Simulation summary

ZnO, +2.25% uniaxial strain along [0001], other dimensions held / GW (G₀W₀@PBE) / calculated Eg (direct) 1.739 eV; vs experimental value: unstrained ZnO (wurtzite, P63mc): band gap 3.4 eV (300 K)